Relaxed structures from a DFT study of interstitial H near the interface of Al2O3 on In-terminated InP(001)

They can include metastable forms and reference structures, such as a clean host or a free molecule. Learned potentials proposed many of the starting structures, and made any amorphous part.

A periodic cell (Al58H3In56O98P48, charge -1), relaxed in r2SCAN:
263
Lattice="11.8136 0 0 0 11.8136 0 0.3338 0.4991 31.6408" pbc="T T T"
In 6.511 5.65 0.001
In 0.473 0.126 0.083
O 7.891 10.88 0.124
In 2.745 3.327 0.232
In 11.475 6.335 0.177
In 9.086 2.952 0.345
In 6.015 0.035 0.41
In 8.893 9.226 0.929
In 2.92 9.087 1.011
P 4.476 4.816 1.539
H 10.099 1.768 1.608
P 7.179 1.853 1.677
P 10.259 4.771 1.742
P 1.525 1.729 1.818
P 7.258 7.507 1.769
P 10.675 10.71 1.849
P 1.343 7.415 1.855
P 4.522 10.64 2.047
In 9.093 0.563 2.911
In 11.762 3.219 3.141
In 5.756 3.308 3.165
In 3.049 6.103 3.235
In 8.804 6.164 3.282
In 11.846 9.082 3.342
In 2.95 0.35 3.38
In 5.99 9.054 3.407
P 7.575 10.681 4.585
P 1.521 4.635 4.683
P 7.332 4.657 4.729
P 4.483 1.79 4.791
P 10.356 1.813 4.766
P 4.415 7.621 4.792
P 10.329 7.608 4.769
P 1.527 10.576 4.8
In 6.028 0.222 6.116
In 11.811 0.272 6.186
In 2.957 3.216 6.235
In 8.848 3.229 6.214
In 11.874 6.131 6.168
In 5.926 6.151 6.231
In 8.875 9.171 6.17
In 2.991 9.128 6.276
P 1.492 1.722 7.7
P 7.411 1.718 7.696
P 4.447 4.682 7.714
P 10.369 4.692 7.68
P 1.496 7.625 7.7
P 7.417 7.666 7.671
P 4.513 10.623 7.677
P 10.364 10.596 7.691
In 3.002 0.259 9.146
In 8.907 6.193 9.133
In 8.901 0.257 9.164
In 5.939 3.204 9.158
In 11.83 3.205 9.158
In 2.981 6.162 9.169
In 5.945 9.122 9.159
In 11.832 9.114 9.152
P 4.462 1.739 10.648
P 1.486 4.701 10.642
P 7.433 4.705 10.618
P 4.482 7.619 10.644
P 1.499 10.599 10.627
P 7.429 10.585 10.65
P 10.381 1.72 10.66
P 10.381 7.633 10.658
In 11.849 0.24 12.15
In 5.974 0.282 12.101
In 2.972 3.229 12.087
In 8.918 3.241 12.089
In 5.978 6.163 12.132
In 2.954 9.081 12.057
In 8.897 9.1 12.117
In 11.845 6.158 12.154
P 4.456 10.556 13.474
P 1.491 1.794 13.591
P 7.454 1.786 13.57
P 4.473 4.672 13.581
P 10.386 4.66 13.643
P 7.487 7.599 13.646
P 1.508 7.655 13.629
P 10.341 10.567 13.624
In 3.026 0.261 14.902
In 2.994 6.133 15.047
In 5.982 9.183 14.962
In 8.91 0.318 15.067
In 5.932 3.192 15.068
In 11.758 9.043 15.122
In 11.834 3.204 15.178
In 8.941 6.091 15.177
P 4.631 1.48 16.447
P 4.607 7.596 16.441
P 1.409 10.75 16.371
P 7.277 10.777 16.467
P 7.417 4.583 16.644
P 1.559 4.711 16.596
P 10.4 1.659 16.668
P 10.487 7.459 16.747
In 2.966 9.127 17.445
In 8.813 9.131 17.543
In 3.037 2.941 17.652
In 6.312 6.442 17.968
In 0.321 0.428 18.186
In 8.831 2.998 18.174
O 1.488 7.954 18.36
In 6.035 0.35 18.453
In 0.467 6.167 18.47
O 7.29 8.116 18.604
O 1.5 2.027 18.779
O 7.771 1.399 19.141
O 4.427 3.308 19.152
H 9.594 4.078 19.291
O 2.659 10.15 19.308
O 8.606 10.244 19.365
O 4.296 0.671 19.749
O 3.351 5.978 19.668
Al 1.298 8.999 19.747
O 5.612 10.239 19.813
O 0.678 4.588 19.913
Al 7.122 9.296 19.927
Al 4.574 4.812 19.998
O 6.05 5.815 19.97
O 11.4 9.333 19.991
O 11.526 11.779 20.111
Al 1.094 2.908 20.238
Al 10.083 10.654 20.332
Al 3.957 10.836 20.324
O 11.7 6.932 20.626
Al 4.351 2.218 20.74
Al 7.933 1.404 20.953
O 11.376 2.46 20.994
O 6.221 2.162 21.115
Al 3.052 6.79 21.147
O 2.239 8.313 21.096
O 2.568 2.917 21.225
O 9.499 0.441 21.334
Al 0.406 5.482 21.402
O 7.128 8.225 21.386
Al 6.169 6.704 21.544
Al 10.936 8.327 21.5
O 4.721 4 21.584
O 9.539 9.537 21.61
O 8.498 3.048 21.692
Al 11.341 0.797 21.813
O 3.159 10.625 21.988
Al 10.223 3.245 22.13
Al 6.658 3.659 22.122
O 2.074 5.63 22.133
O 4.505 6.89 22.14
O 7.266 11.929 22.122
O 4.24 1.149 22.332
O 10.882 4.875 22.403
O 1.216 0.887 22.543
Al 3.031 4.056 22.593
O 6.881 5.422 22.555
O 9.832 7.372 22.633
Al 2.132 9.235 22.629
Al 8.439 8.554 22.684
O 0.313 9.042 22.677
Al 5.915 1.044 22.802
Al 8.915 11.498 23.008
Al 2.825 12.109 22.998
O 10.811 11.444 23.21
O 10.939 2.268 23.428
O 6.448 2.653 23.564
Al 10.198 6.007 23.659
O 1.571 3.706 23.758
O 2.854 8.082 23.79
O 4.114 4.72 23.876
O 8.501 9.967 23.862
Al 1.004 2.017 23.956
Al 3.784 6.539 23.988
O 7.576 7.685 24.019
Al 11.739 10.205 23.984
O 8.771 1.103 24.138
O 1.758 10.316 24.236
Al 7.173 6.001 24.258
O 8.881 5.174 24.449
O 2.756 1.213 24.538
O 6.101 0.404 24.566
O 11.68 6.339 24.597
Al 7.268 1.719 24.794
Al 1.144 5.083 24.875
O 5.287 6.827 24.861
Al 10.239 1.619 25.093
Al 8.137 8.935 25.296
Al 2.37 8.955 25.26
O 12.027 1.392 25.398
Al 4.998 4.514 25.394
O 6.735 4.737 25.423
O 2.581 5.934 25.388
O 10.956 9.541 25.409
O 6.325 9.54 25.577
O 9.409 7.565 25.76
Al 8.467 4.112 25.913
Al 11.329 7.746 25.883
O 10.17 3.305 25.961
Al 6.042 11.217 26.04
Al 3.659 1.368 26.063
O 4.588 2.926 26.128
Al 5.381 8.141 26.07
O 7.777 2.477 26.236
O 1.017 4.25 26.446
O 1.212 8.296 26.384
O 3.701 8.722 26.371
O 9.692 0.442 26.468
O 4.526 11.774 26.723
O 8.554 9.708 26.895
Al 10.234 10.504 26.887
Al 0.727 0.951 26.988
O 4.487 5.292 27.012
Al 11.379 3.576 27.238
Al 2.6 5.058 27.154
O 11.071 6.519 27.206
O 6.551 7.425 27.243
O 12.046 11.146 27.222
O 2.365 1.419 27.303
Al 9.303 6.625 27.252
O 6.899 12.06 27.383
O 8.634 5.024 27.457
Al 8.391 1.256 27.578
Al 2.58 8.058 27.761
Al 4.811 3.611 27.902
O 11.511 1.974 28.014
O 1.905 6.399 28.109
Al 5.558 6.293 28.278
Al 7.631 8.852 28.26
O 3.066 3.766 28.367
O 10.784 9.421 28.412
O 4.143 7.505 28.544
Al 5.362 12.118 28.525
O 4.871 2.032 28.614
Al 12.066 6.122 28.575
O 6.043 9.65 28.607
O 8.57 2.639 28.725
O 6.167 4.59 28.65
O 8.822 7.472 28.664
O 11.662 4.417 28.808
Al 0.392 10.353 28.768
Al 3.05 1.896 28.942
O 1.982 9.498 28.853
Al 7.905 4.214 28.956
O 9.204 12.091 29.013
O 3.669 11.912 29.323
Al 10.638 1.223 29.398
Al 5.155 8.518 29.586
Al 9.987 8.405 29.679
O 11.464 7.127 29.807
O 8.441 9.543 29.766
O 6.119 7.061 29.936
O 11.782 11.706 29.875
Al 3.004 10.478 29.976
Al 8.044 11.215 30.013
O 6.429 11.991 30.002
O 1.736 2.145 30.139
Al 0.554 3.48 30.173
O 10.911 2.477 30.671
O 8.171 4.766 30.659
O 4.15 9.344 30.721
H 4.276 3.036 30.872
O 1.253 4.74 31.19
O 10.341 8.46 31.424
O 2.099 10.834 31.426

A periodic cell (Al58H3In56O98P48, charge +1), relaxed in r2SCAN:
263
Lattice="11.8136 0 0 0 11.8136 0 0.3338 0.4991 31.6408" pbc="T T T"
In 6.458 5.732 0.01
In 0.537 0.108 0.102
In 11.49 6.283 0.13
O 7.863 10.811 0.117
In 2.71 3.349 0.221
In 5.994 11.73 0.483
In 8.93 9.204 0.913
In 2.931 9.03 1.016
H 9.463 3.939 1.258
P 4.489 4.794 1.518
P 7.39 1.759 1.602
P 1.544 1.731 1.825
P 1.324 7.378 1.847
P 7.315 7.486 1.79
P 10.654 10.767 1.83
P 10.39 4.792 1.911
P 4.505 10.581 2.106
In 8.981 0.316 3.148
In 5.884 3.316 3.081
In 3.053 6.075 3.239
In 0.047 3.166 3.28
In 0.056 9.118 3.32
In 2.968 0.351 3.409
In 8.832 6.186 3.375
In 5.987 8.976 3.417
P 4.572 1.803 4.714
P 1.563 4.63 4.729
P 7.363 4.633 4.733
P 7.519 10.6 4.665
P 10.342 1.757 4.755
P 4.413 7.576 4.803
P 10.382 7.642 4.776
P 1.549 10.571 4.799
In 6.012 0.243 6.168
In 11.835 0.249 6.214
In 3.038 3.192 6.236
In 8.872 3.21 6.24
In 0.081 6.138 6.202
In 8.927 9.141 6.237
In 5.936 6.117 6.251
In 3.005 9.111 6.288
P 1.535 1.711 7.674
P 7.436 1.706 7.71
P 4.477 4.659 7.733
P 10.391 4.678 7.674
P 1.521 7.617 7.713
P 7.431 7.638 7.67
P 4.522 10.605 7.678
P 10.392 10.593 7.717
In 3.013 0.242 9.164
In 8.919 0.245 9.197
In 5.965 3.187 9.193
In 11.867 3.19 9.157
In 3.002 6.145 9.188
In 8.923 6.169 9.151
In 5.964 9.106 9.172
In 11.855 9.097 9.184
P 4.475 1.72 10.65
P 1.505 4.686 10.641
P 7.454 4.691 10.629
P 4.502 7.605 10.643
P 1.517 10.587 10.635
P 10.411 1.714 10.654
P 10.395 7.613 10.659
P 7.443 10.567 10.651
In 5.987 0.264 12.113
In 2.987 3.213 12.098
In 8.941 3.225 12.1
In 5.994 6.15 12.146
In 2.972 9.064 12.068
In 8.91 9.081 12.127
In 11.865 0.228 12.163
In 11.86 6.139 12.163
P 4.47 10.542 13.475
P 1.503 1.782 13.593
P 7.467 1.771 13.565
P 10.402 4.646 13.644
P 4.487 4.657 13.58
P 1.521 7.639 13.625
P 7.5 7.585 13.649
P 10.353 10.554 13.619
In 3.037 0.247 14.903
In 3.007 6.119 15.048
In 5.993 9.17 14.969
In 8.918 0.301 15.068
In 5.945 3.176 15.072
In 11.768 9.027 15.121
In 11.842 3.188 15.186
In 8.954 6.075 15.181
P 4.638 1.468 16.447
P 4.613 7.584 16.438
P 1.417 10.737 16.361
P 7.284 10.768 16.465
P 7.43 4.567 16.641
P 1.572 4.694 16.59
P 10.402 1.644 16.668
P 10.495 7.448 16.743
In 2.975 9.12 17.444
In 8.818 9.117 17.54
In 3.041 2.924 17.656
In 6.321 6.427 17.956
In 0.33 0.412 18.174
In 8.832 2.98 18.178
O 1.489 7.948 18.348
In 0.481 6.156 18.45
In 6.031 0.342 18.453
O 7.291 8.104 18.596
O 1.494 2.017 18.78
O 7.751 1.399 19.157
O 4.429 3.298 19.156
H 9.589 4.049 19.309
O 2.643 10.156 19.299
O 8.587 10.243 19.358
O 3.333 5.965 19.658
Al 1.284 8.997 19.729
O 4.298 0.672 19.766
O 5.598 10.234 19.799
O 0.664 4.582 19.905
Al 7.106 9.29 19.908
Al 4.565 4.809 19.989
O 6.039 5.816 19.961
O 11.384 9.335 19.967
O 11.506 11.779 20.101
Al 1.085 2.905 20.233
Al 10.063 10.653 20.314
Al 3.945 10.835 20.315
O 11.703 6.942 20.62
Al 4.345 2.219 20.745
Al 7.917 1.414 20.965
O 11.375 2.458 21.017
O 6.21 2.169 21.148
Al 3.037 6.792 21.127
O 2.234 8.32 21.081
O 2.559 2.914 21.22
O 9.484 0.451 21.343
Al 0.398 5.486 21.386
O 7.115 8.232 21.38
Al 6.156 6.709 21.526
Al 10.927 8.333 21.479
O 4.71 4.01 21.585
O 9.538 9.548 21.605
O 8.486 3.055 21.712
Al 11.334 0.782 21.781
O 3.148 10.64 21.983
Al 10.214 3.251 22.134
Al 6.654 3.671 22.132
O 2.064 5.637 22.132
O 4.49 6.89 22.126
O 7.259 11.959 22.169
O 4.229 1.173 22.363
O 10.874 4.883 22.392
O 1.196 0.891 22.55
Al 3.024 4.057 22.575
O 6.869 5.438 22.553
O 9.815 7.384 22.616
Al 2.127 9.245 22.606
Al 8.429 8.572 22.666
O 0.305 9.062 22.655
Al 5.905 1.076 22.831
Al 8.902 11.529 23.02
Al 2.812 12.118 23.002
O 10.796 11.48 23.226
O 10.912 2.318 23.473
O 6.451 2.685 23.601
Al 10.185 6.017 23.627
O 1.563 3.708 23.746
O 2.85 8.097 23.773
Al 0.968 2.033 23.939
O 4.095 4.723 23.873
Al 3.771 6.545 23.95
O 8.498 9.986 23.854
O 7.567 7.708 24.019
Al 11.733 10.222 23.956
O 8.752 1.108 24.206
Al 7.148 6.026 24.245
O 1.746 10.324 24.231
O 8.875 5.195 24.448
O 6.077 0.449 24.628
O 2.741 1.197 24.56
O 11.661 6.359 24.575
Al 7.251 1.751 24.845
Al 1.127 5.1 24.826
O 5.282 6.836 24.825
Al 10.23 1.632 25.11
Al 2.359 8.958 25.239
Al 8.13 8.959 25.273
O 12.014 1.413 25.403
Al 4.988 4.514 25.371
O 6.725 4.754 25.422
O 2.547 5.963 25.355
O 10.954 9.557 25.388
O 6.32 9.574 25.578
O 9.404 7.6 25.748
Al 8.455 4.138 25.884
Al 11.325 7.755 25.852
O 10.138 3.302 26.013
Al 5.372 8.162 26.008
Al 3.67 1.365 26.059
O 4.584 2.934 26.133
Al 6.051 11.238 26.085
O 7.763 2.508 26.315
O 1 4.269 26.413
O 1.2 8.317 26.383
O 3.695 8.719 26.353
O 9.684 0.466 26.55
Al 10.234 10.494 26.848
O 4.542 11.797 26.785
O 8.544 9.73 26.881
Al 0.763 0.933 26.952
O 4.431 5.317 26.969
Al 2.567 5.079 27.101
Al 11.41 3.553 27.216
O 11.059 6.518 27.176
Al 9.302 6.656 27.22
O 6.499 7.463 27.235
O 12.046 11.144 27.209
O 2.378 1.415 27.31
O 8.594 5.064 27.422
O 6.91 12.078 27.455
Al 8.37 1.295 27.628
Al 2.571 8.062 27.736
Al 4.741 3.639 27.882
O 11.55 1.95 28.011
O 1.89 6.404 28.089
Al 5.465 6.354 28.244
Al 7.621 8.867 28.238
O 3.005 3.783 28.347
O 10.788 9.396 28.372
Al 12.051 6.106 28.535
O 4.845 2.08 28.641
O 6.044 4.673 28.639
O 4.106 7.543 28.569
O 8.798 7.47 28.647
O 6.065 9.698 28.643
Al 5.34 12.168 28.559
Al 0.426 10.281 28.708
O 11.621 4.4 28.797
O 8.306 2.751 28.916
Al 7.758 4.427 28.865
O 2.014 9.49 28.852
Al 3.019 1.923 28.952
O 9.189 12.255 29.135
Al 10.81 1.077 29.369
O 3.649 11.95 29.371
Al 5.152 8.558 29.58
Al 9.986 8.394 29.651
O 8.486 9.578 29.713
O 11.449 7.104 29.776
O 6.112 7.106 29.922
O 11.87 11.588 29.882
Al 3.001 10.494 29.993
Al 8.012 11.216 29.999
O 6.423 12.055 30.044
O 1.667 2.139 30.144
Al 0.482 3.473 30.179
O 10.847 2.386 30.636
O 8.077 4.86 30.585
O 4.168 9.377 30.734
H 4.191 3.065 30.808
In 8.774 2.868 31.017
O 1.179 4.734 31.199
O 10.335 8.414 31.406
O 2.123 10.814 31.473

A periodic cell (Al58H3In56O98P48, charge +1), relaxed in r2SCAN:
263
Lattice="11.8136 0 0 0 11.8136 0 0.3338 0.4991 31.6408" pbc="T T T"
In 0.527 0.114 0.08
In 11.452 6.344 0.113
O 7.886 10.846 0.127
In 2.768 3.357 0.201
In 6.018 11.791 0.455
In 8.93 9.236 0.913
In 2.925 9.017 0.991
P 9.972 4.656 1.325
P 4.525 4.779 1.534
P 7.397 1.767 1.615
P 1.633 1.685 1.816
P 1.322 7.357 1.836
P 7.341 7.487 1.783
P 10.675 10.775 1.848
H 11.077 3.964 1.903
P 4.546 10.546 2.054
In 8.954 0.299 3.122
In 5.916 3.279 3.096
In 3.077 6.064 3.203
In 8.881 6.055 3.23
In 0.065 9.095 3.312
In 3.041 0.269 3.408
In 6.003 8.954 3.403
In 0.319 2.845 3.575
P 4.586 1.773 4.727
P 7.406 4.614 4.717
P 10.384 7.549 4.696
P 7.531 10.57 4.666
P 10.313 1.683 4.809
P 1.609 4.639 4.761
P 4.426 7.553 4.794
P 1.566 10.536 4.801
In 6.032 0.215 6.175
In 0.068 6.125 6.212
In 5.97 6.1 6.229
In 8.94 9.063 6.187
In 11.856 0.175 6.258
In 3.083 3.159 6.269
In 8.879 3.212 6.268
In 3.024 9.08 6.29
P 1.546 1.685 7.682
P 7.453 1.68 7.717
P 4.516 4.648 7.734
P 10.409 4.659 7.696
P 1.533 7.589 7.712
P 7.446 7.611 7.67
P 10.386 10.517 7.709
P 4.535 10.58 7.682
In 3.03 0.216 9.173
In 8.935 0.206 9.193
In 5.985 3.163 9.205
In 11.884 3.164 9.174
In 3.02 6.121 9.188
In 8.932 6.152 9.166
In 5.98 9.084 9.174
In 11.871 9.062 9.197
P 1.522 4.667 10.646
P 7.468 4.67 10.639
P 4.514 7.585 10.644
P 1.527 10.565 10.638
P 4.487 1.701 10.655
P 10.42 1.683 10.653
P 10.406 7.59 10.672
P 7.455 10.546 10.656
In 6 0.246 12.12
In 3.001 3.195 12.109
In 8.955 3.201 12.107
In 2.985 9.045 12.074
In 8.922 9.064 12.138
In 11.877 0.208 12.171
In 6.004 6.132 12.154
In 11.875 6.118 12.175
P 4.479 10.527 13.479
P 1.511 1.768 13.598
P 7.475 1.757 13.572
P 4.496 4.643 13.588
P 10.412 4.626 13.65
P 1.531 7.625 13.631
P 10.363 10.54 13.626
P 7.507 7.571 13.653
In 3.047 0.235 14.911
In 6.004 9.159 14.977
In 8.928 0.288 15.076
In 5.955 3.165 15.083
In 3.017 6.107 15.057
In 11.778 9.015 15.132
In 11.85 3.173 15.198
In 8.964 6.063 15.187
P 4.62 7.577 16.445
P 1.423 10.731 16.366
P 4.641 1.461 16.456
P 7.289 10.761 16.469
P 7.438 4.562 16.648
P 1.577 4.687 16.596
P 10.408 1.631 16.677
P 10.5 7.439 16.749
In 2.985 9.116 17.452
In 8.827 9.115 17.548
In 3.044 2.917 17.668
In 6.33 6.423 17.966
In 0.338 0.404 18.189
In 8.839 2.974 18.186
O 1.489 7.952 18.346
In 6.031 0.341 18.465
In 0.492 6.155 18.459
O 7.295 8.106 18.598
O 1.492 2.017 18.788
O 7.746 1.404 19.165
O 4.428 3.307 19.163
H 9.6 4.048 19.308
O 2.642 10.163 19.298
O 8.584 10.254 19.356
O 3.324 5.973 19.663
Al 1.279 9.002 19.728
O 4.295 0.681 19.772
O 5.597 10.243 19.795
O 0.661 4.585 19.91
Al 7.106 9.296 19.909
Al 4.557 4.818 19.997
O 6.031 5.824 19.967
O 11.378 9.341 19.956
O 11.505 11.785 20.114
Al 1.081 2.908 20.241
Al 10.058 10.664 20.319
Al 3.941 10.843 20.319
O 11.702 6.947 20.617
Al 4.343 2.227 20.758
Al 7.91 1.425 20.975
O 11.368 2.466 21.019
Al 3.031 6.8 21.134
O 2.228 8.329 21.08
O 6.206 2.184 21.156
O 2.555 2.921 21.228
O 9.476 0.46 21.346
Al 0.393 5.493 21.391
O 7.109 8.241 21.379
Al 6.149 6.72 21.532
Al 10.922 8.339 21.475
O 4.702 4.02 21.593
O 9.534 9.548 21.596
O 8.481 3.067 21.716
Al 11.327 0.794 21.794
O 3.142 10.649 21.982
Al 10.209 3.261 22.139
Al 6.65 3.683 22.143
O 2.057 5.644 22.134
O 4.484 6.899 22.129
O 7.253 11.973 22.177
O 4.228 1.178 22.37
O 10.867 4.893 22.395
O 1.192 0.902 22.556
Al 3.017 4.069 22.583
O 6.863 5.45 22.558
O 9.813 7.391 22.615
O 0.295 9.075 22.649
Al 2.117 9.255 22.605
Al 8.427 8.582 22.665
Al 5.902 1.088 22.85
Al 8.893 11.552 23.034
Al 2.807 12.124 23.006
O 10.787 11.492 23.23
O 10.909 2.325 23.473
O 6.444 2.699 23.613
Al 10.178 6.027 23.632
O 1.558 3.721 23.756
O 2.834 8.103 23.771
O 8.496 10 23.849
Al 0.968 2.045 23.948
O 4.09 4.734 23.88
Al 3.764 6.557 23.964
O 7.565 7.722 24.015
Al 11.722 10.231 23.957
O 8.744 1.136 24.212
O 1.736 10.336 24.224
Al 7.136 6.044 24.253
O 8.866 5.212 24.454
O 6.08 0.464 24.637
O 2.737 1.203 24.563
O 11.653 6.369 24.579
Al 1.119 5.112 24.842
O 5.277 6.861 24.825
Al 7.246 1.772 24.868
Al 10.226 1.659 25.121
Al 2.345 8.971 25.234
Al 8.124 8.975 25.271
O 12.012 1.446 25.415
Al 4.985 4.504 25.373
O 6.716 4.768 25.423
O 2.543 5.974 25.364
O 10.943 9.573 25.389
O 6.317 9.588 25.569
O 9.393 7.617 25.753
Al 8.45 4.161 25.897
Al 11.308 7.769 25.855
O 10.137 3.331 26.019
Al 5.362 8.184 26.011
Al 3.669 1.359 26.062
O 4.584 2.928 26.135
Al 6.065 11.249 26.094
O 7.758 2.537 26.335
O 3.682 8.742 26.344
O 0.997 4.282 26.431
O 1.188 8.326 26.379
O 9.687 0.502 26.546
Al 10.221 10.531 26.848
O 4.546 11.796 26.784
O 8.532 9.761 26.872
Al 0.753 0.962 26.965
O 4.431 5.31 26.968
Al 2.568 5.084 27.115
Al 11.397 3.583 27.237
O 11.043 6.521 27.176
Al 9.284 6.669 27.225
O 6.499 7.475 27.226
O 12.047 11.167 27.198
O 2.379 1.419 27.315
O 8.578 5.081 27.434
O 6.919 12.109 27.454
Al 8.384 1.337 27.663
Al 2.557 8.072 27.724
Al 4.747 3.634 27.885
O 11.555 1.983 28.035
O 1.884 6.415 28.09
Al 5.476 6.349 28.229
Al 7.606 8.897 28.227
O 3.012 3.785 28.363
O 10.768 9.442 28.364
Al 12.044 6.133 28.535
O 4.101 7.542 28.534
O 4.854 2.072 28.643
O 6.053 4.661 28.631
O 8.792 7.508 28.639
O 6.028 9.721 28.592
Al 5.351 12.152 28.554
Al 0.413 10.314 28.701
O 11.64 4.425 28.826
O 1.995 9.502 28.841
Al 3.04 1.905 28.949
Al 7.769 4.381 28.88
O 8.436 2.769 28.967
O 9.208 12.223 29.105
Al 10.776 1.129 29.39
O 3.655 11.943 29.367
Al 5.132 8.573 29.537
Al 9.971 8.44 29.634
O 8.446 9.594 29.718
O 11.451 7.16 29.755
O 6.093 7.131 29.9
O 11.861 11.63 29.872
Al 2.988 10.494 29.981
Al 8.034 11.249 30.01
O 6.423 12.033 30.041
O 1.727 2.137 30.171
Al 0.557 3.486 30.177
O 8.037 4.955 30.563
O 10.936 2.401 30.685
O 4.149 9.366 30.711
H 4.275 3.011 30.867
O 1.259 4.727 31.214
In 9.061 3.263 31.297
O 10.353 8.496 31.381
O 2.113 10.811 31.466
In 6.764 6.292 31.636
